Computed values

Ca₃VN₃ (001) (space group #63), 12.5 Å thick film by LDA (remark: doubtful: it includes the strain energy of another functional's geometry) => specific surface energy 1.14 J/m²
InBP₂ (11-20) (space group #156), 5.4 Å thick film by PET-OMat-S (machine-learned potential) => specific surface energy 0.13 J/m²
Rb₂RuI₆ (111) (space group #225), 6.4 Å thick film by r²SCAN => specific surface energy 0.07 J/m²
CrN2 (space group P-6m2), (11-20) surface, 6.7 Å film by MACE-MPA-0+D3(BJ) (machine-learned potential) => specific surface energy 2.75 J/m²
Lu₂Si₂O₇ (010) (space group #14), 5.3 Å thick film by r²SCAN => specific surface energy 1.28 J/m²
La₃Rh₄Ga₂ (010) (space group #12), 8.4 Å thick film by HSEsol (remark: doubtful: it includes the strain energy of another functional's geometry) => specific surface energy 1.31 J/m²
Heusler MnCu₂In (110), 4.3 Å thick film by PET-OMat-S (machine-learned potential) => specific surface energy 1.06 J/m²
W₃Te₄ (0001) (space group #148), 7.8 Å thick film by PET-OMat-S (machine-learned potential) => specific surface energy 0.69 J/m²
SrPtGa (11-20) (space group #187), 4.3 Å thick film by GGA-PBEsol => specific surface energy 0.85 J/m²
Zr₃Fe₂Rh (110) (space group #123), 9.0 Å thick film by HSE (remark: doubtful: it includes the strain energy of another functional's geometry) => specific surface energy 1.66 J/m²
La8CuSn2 (space group P-1), (010) surface, 19.3 Å film by HSE (remark: doubtful: it includes the strain energy of another functional's geometry) => specific surface energy 0.89 J/m²
ScPd5Zn4 (space group P4/mmm), (101) surface, 9.3 Å film by HSE (remark: doubtful: it includes the strain energy of another functional's geometry) => specific surface energy 1.50 J/m²
TiRuO₃ (001) (space group #11), 13.4 Å thick film by PBEsol+U (remark: doubtful: it includes the strain energy of another functional's geometry) => specific surface energy 0.92 J/m²
FePdNi4 (space group C2/m), (100) surface, 3.8 Å film by PET-OMat-S (machine-learned potential) => specific surface energy 2.23 J/m²
Cd₂Zn₃S₄Se (100) (space group #44), 7.9 Å thick film by GGA-PBEsol => specific surface energy 0.43 J/m²
Zr₃Pt₂AuAl₃ (10-10) (space group #189), 11.8 Å thick film by r²SCAN => specific surface energy 2.08 J/m²